With r2SCAN meta-GGA, we obtain for Cl on Al's site near Al on Ru's site in Al3Ru2 [#139] a distance from the Cl defect atom to the nearest Al site of the perfect lattice of 0.22 Å.